First-principles data

Within transition-state theory on rev-vdW-DF2//r²SCAN+rVV10, the reaction HfCpCl3 → Hf(C5H5)Cl2* + Cl* (HfCpCl3 = trichloro(cyclopentadienyl)hafnium) on a-HfO₂ (6.7 OH/nm²) (A = 1.19 nm², P = 10 Pa) (remark: this method missed its lab check on sticking probabilities; one patch of a glass that a learned potential made) is found to have a decadic logarithm of the rate coefficient in s⁻¹ for reaction out of the adsorbed state at 250 °C of 6.0.
gaseous MoO2ClBr (name: bromochlorodioxomolybdenum) was studied in ωB97M-V//ωB97X-D3(BJ) (remark: not checked against measurements), where its IE_v equals 11.45 eV, its first adiabatic ionization energy equals 11.12 eV, its EA (vertical) equals 2.20 eV and its adiabatic electron affinity Eea equals 2.84 eV.
Within RPBE//rev-vdW-DF2, CHC adsorbed on the Si-terminated CoSi₂(111) surface (remark: the same calculation in rev-vdW-DF2 missed its lab check) is found to have an E_f (vs. CH₄(g), H₂(g)) of 3.84 eV.
Within ωB97M-V without VV10//ωB97X-D3(BJ), gaseous CuCl(CO) (name: carbonylchlorocopper) is found to have an electric dipole moment of 5.18 D.
Hacac adsorbed on Pt(111) (Hacac: acetylacetone (enol)) was studied in rev-vdW-DF2 (remark: this method missed its lab check on binding energies), where its adsorption free energy in the harmonic approximation at 200 °C and 10 Pa equals 0.27 eV, its adsorption free energy in the harmonic approximation at 300 °C and 10 Pa equals 0.57 eV and its adsorption free energy in the harmonic approximation at 400 °C and 10 Pa equals 0.87 eV.
An O atom (bonded to 2 Si at 1.61 to 1.69 Å with an angle of 117°; 3.0 Å from the defect's centre; 0.4 Å into the amorphous SiO2 from the interface) at a Ge dangling bond (backed by two Si and one Ge) (charge -1; 1.0 Å into the Si0.5Ge0.5 from the interface) in a stack of SiO2 on relaxed Si0.5Ge0.5(001) was studied in HSE06 ΔSCF (remark: atoms' shifts narrowly missed their lab check; one small model of the interface; the alloy is an ordered stand-in), where its ΔBE(O 1s) vs. the interior mean of defect-free amorphous SiO₂ equals -1.92 eV.
Ru(CO)₂ adsorbed on the Ru(0001) surface precovered with 11.8 × 10^14 O atoms/cm² (surface cell area 1.02 nm²) was studied in r²SCAN+rVV10//rev-vdW-DF2 (remark: the same calculation in rev-vdW-DF2 missed its lab check on clean surfaces), where its formation energy taking Ru(s), CH₄(g), H₂O(g) and H₂(g) as the reference states equals 4.45 eV and its ΔE_ads relative to the clean surface (positive = weaker adsorption) equals 1.42 eV.
W on the Si site at the coincidence interface between tetragonal WSi₂(110) and Ta-terminated TaN(0001) in the WC structure (Γ = 1/0.71 nm⁻² (antisite atoms), 4:9 surface-cell registry, azimuthal rotation 0.2°, TaN strained 3.1% and 2.3%) was studied in RPBE (remark: the same calculation in r2SCAN missed its lab check; an idealized interface, with no sites tried inside the TaN; the conductor would break within itself first), where its Rice–Wang cohesion change ΔW_sep per antisite atom on the TaN fracture surface (negative means embrittling, positive means strengthening) equals 1.97 eV.
Heusler LiRhGa₂ was studied in r²SCAN + spin-orbit coupling + Boltzmann transport (remark: the same calculation in r2SCAN missed its lab check), where its electron-phonon resistivity ρe-ph at T = 295 K equals 16.9 μΩ-cm, its electron-phonon resistivity ρe-ph at T = 373 K equals 21.6 μΩ-cm and its electron-phonon resistivity ρe-ph at T = 673 K equals 39.2 μΩ-cm.
polar orthorhombic (Pca21) ZrO2 with Ti on 25% of the cation sites (stress-free, one quasi-random Zr24Ti8O64 cell) was studied in DFT (r2SCAN) (remark: not checked against measurements), where its unit-cell edge length a equals 5.406 angstrom, its lattice constant b equals 4.983 angstrom and its unit-cell edge c equals 5.062 angstrom.
Within RPBE on r²SCAN+rVV10 geometries, single Ga atom on freestanding GaSe monolayer with one Se vacancy in the top Se layer (remark: the same calculation in r2SCAN+rVV10 missed its lab check; may not be converged) is found to have an E_ads at the most favorable site, referenced to the isolated atom, positive for binding of 1.31 eV, a ΔETS for atom permeation, referenced to the gas-phase atom of 0.87 eV, a most favorable site energy, adatom on the perfect sheet as reference of -0.83 eV and a relative energy of the pass-through transition state (zero: adatom on pristine sheet) of 1.35 eV.
the SiH₃SiHSiH₃ adsorbate on a tetragonal MoSi₂(112) slab with Si termination and a pre-existing Si adlayer of 16.9 atoms/nm² (surface cell area 1.24 nm²) was studied in RPBE//rev-vdW-DF2 (remark: the same calculation in rev-vdW-DF2 missed its lab check on clean surfaces; the surface itself rearranges; the layer rearranges into a lower form than its reference; the layer has a lower arrangement that the search missed), where its E_f (vs. SiH₄(g), H₂(g)) equals -0.04 eV and its ΔE_ads relative to the clean surface (positive = weaker adsorption) equals 0.23 eV.
Within r²SCAN+rVV10, La-doped tetragonal (P42/nmc) Hf₀.₅Zr₀.₅O₂ with La on 12.5% of cation sites and compensating vacancies on 3.12% of O sites (zero stress, one Hf₁₄Zr₁₄La₄O₆₂ special quasirandom structure (SQS)) (remark: not checked against measurements; the tetragonal cell is distorted, and is tetragonal only on average) is found to have a Hill bulk modulus, BH of 204 GPa and a Hill-averaged shear modulus of 50 GPa.
Within LAK ΔSCF on r²SCAN geometries, an O atom (bonded to 2 Hf at 1.99 Å with an angle of 109°; 2.0 Å from the defect's centre; 1.8 Å into the monoclinic HfO2(010) from the electrode's outer plane) at a W vacancy (in the electrode's outer plane) in a stack of monoclinic HfO2(010) between W(110) electrodes with 5.6 more O per nm² (remark: atoms' shifts narrowly missed their lab check; one small model of the interface) is found to have a XPS binding-energy shift of O 1s from the same atom's defect-free value of -0.48 eV.
Within ωB97M-V//ωB97X-D3(BJ), electron-induced dipolar dissociation (DD) of an isolated SbCl molecule into Sb⁺ and Cl⁻ (remark: not checked against measurements; an atom's spin-orbit lowering may be too small) is found to have a thermochemical reaction threshold ΔE(0 K) of 8.15 eV.
the gas-phase reaction Nb(OEt)5 → Nb(OEt)4 + OEt was studied in a collision-limit estimate on ωB97M-V//PBE0-D3(BJ) (remark: not checked against measurements), where its upper-limit estimate of log10(k∞ / s⁻¹) at T = 200 °C equals -19.6, its upper-limit estimate of log10(k∞ / s⁻¹) at T = 300 °C equals -12.5 and its upper-limit estimate of log10(k∞ / s⁻¹) at T = 400 °C equals -7.5.
The N recoil in silicon nitride (one simulation in a 182-atom β-Si₃N₄ cell at 0 K, 20.6 eV transferred to an atom outside the threefold axes with 3 bonds to Si, momentum tilted approx. 3° from [0001] and 34° from the direction of a bonded neighbour, N atom at forward distance 2.9 Å and lateral offset 0.1 Å) was studied in r²SCAN molecular dynamics (remark: an atom ends near the limit at which its site counts as vacant), where its number of surviving N vacancies equals 0.00 and its number of surviving Si vacancies equals 0.00.
Within r²SCAN + a Boltzmann size-effect model, Ca1 Ni2 Si1 (P6₃/mmc, no. 194) ((0001) surface orientation, [11-20] transport direction, no grain boundaries, purely diffuse surface scattering) (remark: not checked against measurements; its bulk resistivity comes from a calculation that missed its lab check) is found to have a thin-film resistivity at 295 K and 5 nm thickness of 11.6 μΩ-cm, a thin-film resistivity at 295 K and 10 nm thickness of 10.2 μΩ-cm and a thin-film resistivity at 295 K and 20 nm thickness of 9.29 μΩ-cm.
Within DFT (r2SCAN), barium titanate (P4mm, no. 99) (tetragonal perovskite structure, in shear on (010) along [100], other stresses relaxed) (remark: in r2SCAN the structure is unstable, or nearly so, even before it's strained) is found to have a normal strain εn across the shear plane at γ = 21% of 4.5 % and a normal strain εn across the shear plane at γ = 22.8% of 5.2 %.
Within DFT (r2SCAN), a Ga atom (neighbours O at 1.78, 1.84, 1.87 and 1.90 Å; nearest metal In at 2.98 Å; 2.31 Å from the defect) at interstitial H (charge +1; as a hydroxyl; nearest metals Ga at 2.3 Å, Zn at 2.6 Å, Zn at 2.8 Å, Ga at 3.3 Å and In at 3.5 Å) in amorphous InGaZnO4 of low density (5.24 g/cm³) (remark: not checked against measurements; a learned potential made the glass; without the cell's charged background, about 0.2 eV higher per unit of positive charge; with the core hole its sign may differ) is found to have a Ga 1s binding energy shift in the initial-state approximation, relative to the Ga mean in the pristine film of 0.36 eV and an initial-state contribution to the Ga 1s binding energy shift, referenced to the same atom with no defect present of 0.54 eV.
a freestanding (001)-oriented ZrO₂ thin film 6 cation layers thick, cut from the ferroelectric orthorhombic Pca2_1 phase ([001] polar axis, two-sided NH₃ adsorption, 2 per side per 27 Å² cell, sides defined by the as-cut polarization) was studied in LDA on r²SCAN+rVV10 geometries (remark: not checked against measurements; the film left that phase as it relaxed, and what it became depends on the search; sensitive to the arrangement of H), where its vacuum level offset ΔE_vac (positive polar face minus negative polar face) equals -1.10 eV.
The reaction Si-O + HCl → Si-Cl + H-O of one molecule with one Si-O bond in Si₂₇C₁₈O₄₅H₅₄ model of organosilicate glass (SiCOH) with a methyl-to-silicon ratio of 2:3 (site selected for a low-energy activated complex, Si–O distance 1.63 Å, first shell of 3 O and 1 C for the attacked Si and 2 Si for the leaving O, Si–O–Si = 140°) was studied in PBE0-D3(BJ) on r²SCAN+rVV10 geometries (remark: not checked against measurements; the glass is a bond-switching model), where its energy of the molecular precursor state relative to the gas-phase molecule plus the empty glass equals -0.36 eV.
N-substituted Si₃Ge (P-4m2, 12.5% of the Ge sublattice, dopant concentration 1.5×10²¹ cm⁻³) (ordered alloy, periodic array of neutral dopants, at the undoped r2SCAN lattice, site symmetry m, no spin-orbit coupling) was studied in HSE06 on r²SCAN geometries (remark: not checked against measurements; another form is close in energy, and other methods may prefer it), where its doping-induced valence band edge shift (aligned at the host cores) equals -0.082 eV, its spectral weight PKm(k) of the valence band edge state equals 79 %, its nitrogen character of the valence band edge equals 3.1 % and its minority-spin VBM minus majority-spin VBM equals -0.031 eV.
the reaction cyclo[CH2CH2CHCHCH]* → CpH* + H* on Si-terminated HfSi(210) (axes b < c < a) was studied in r²SCAN+rVV10//rev-vdW-DF2 (remark: the same calculation in rev-vdW-DF2 missed its lab check), where its energy barrier for the surface reaction from the adsorbed initial state equals 0.69 eV.
Within scalar-relativistic r²SCAN, the Rb–Cs pair (neutral atoms, isolated) (state: lowest found, ratio: interaction energy / unscreened nuclear repulsion energy) (remark: not checked against measurements) is found to have an interatomic screening function at 1.4 Å separation of 0.00340, an interatomic screening function at 1.5 Å separation of 0.00268, an interatomic screening function at 1.6 Å separation of 0.00211, an interatomic screening function at 1.8 Å separation of 0.00129, an interatomic screening function at 2 Å separation of 0.000787 and an interatomic screening function at 2.2 Å separation of 0.000479.
Within r²SCAN+rVV10, the tetragonal P42/nmc phase of Hf₀.₅Zr₀.₅O₂ with La (6.25% of cation sites) and Ce (3.12% of cation sites), charge-balanced by vacancies on 1.56% of the O sublattice (zero stress, one Zr₁₅Hf₁₄La₂CeO₆₃ special quasirandom structure (SQS)) is found to have a volume/cation of 34.08 Å3.
Within LAK, In4 La1 Ni1 (Cmcm, no. 63) (r2SCAN-optimized geometry with lattice parameters a < c < b) is found to have a (ρ₀λ)_a, constant mean free path of 15.4 ×10⁻¹⁶ Ω m², a b-axis ρ₀λ figure of merit in the constant-mean-free-path approximation of 32.9 ×10⁻¹⁶ Ω m², a product of bulk resistivity and electron mean free path for current along c, with constant mean free path of 17.9 ×10⁻¹⁶ Ω m² and a resistivity-mean free path product ρλ in the constant-λ approximation (from the orientationally averaged conductivity) of 19.9 ×10⁻¹⁶ Ω m².
nitrogen incorporated in place of oxygen in an amorphous oxide of In, Ga and Zn in the atomic ratio 2:1:1 (EF at the CB minimum, chemical potentials set to half the N₂ and O₂ energies, oxygen site previously 1.79 Å from Ga, 1.93 Å from Zn and 2.08 Å from In) was studied in hybrid DFT (HSE06) (remark: a learned potential made the glass; not checked against measurements, and a related check on crystals missed; one site in one model), where its E_f (q = +1) equals 5.24 eV and its E_f (q = -1) equals 4.62 eV.
A Si atom (bonded to 2 Cl, and to 2 Ni of the surface) of intact adsorbed SiCl2 on clean NiAl(110) slab (adsorption density 1.08 nm⁻²) was studied in RPBE ΔSCF on r²SCAN+rVV10 geometries (remark: its lab check passed, but had no case like this), where its Si 2p3/2 core-level binding energy relative to EF (calibrated against one experimental peak) equals 100.50 eV.
An O atom (bonded to 4 In at 2.15 to 2.34 Å) in am-In₂O₃ (undefected host, quenched structure no. 2) was studied in r²SCAN with semicore states (remark: such values missed their lab check; a learned potential made the glass), where its ¹⁷O quadrupole coupling constant (C_Q) equals 2.69 MHz.
rupture of the Si–O linkage of Si(OSiH₃)₃-OH (a molecular model of SiO₂) in water on attack by HO₂⁻ (whose O–O linkage stays intact) (3 additional explicit water molecules, 1 M etchant, associative mechanism) was studied in PBE0-D3(BJ)/SMD//B3LYP-D4 (remark: this method missed its lab check), where its ΔG‡(25 °C, largest rise from reactants or any earlier minimum) equals 79.5 kJ/mol and its log10(k_Eyring/s⁻¹) per bond at 25 °C with 1 mol/L etchant equals -1.1.
Within CCSD(T)//PBE0-D3(BJ), the gas-phase reaction WO(OMe)4 → WO(OMe)3 + OMe (remark: not checked against measurements) is found to have a bond dissociation enthalpy (BDE) at 298 K of 375.8 kJ/mol.